Simulation summary

## FeTi2S4 (space group C2/m), (001) surface, 15.2 Å film
PBEsol results
mean distance to the nearest neighbour: 2.279 Å
distance between the film's outermost nuclei: 14.62 Å
shortest distance between two atoms: 2.215 Å

## Ni<sub>2</sub>In<sub>3</sub> (10-10) (space group P-3m1, trigonal), slab thickness = 11.5 Å
PBE results
mean distance to the nearest neighbour: 2.617 Å
distance between the film's outermost nuclei: 10.48 Å
shortest distance between two atoms: 2.509 Å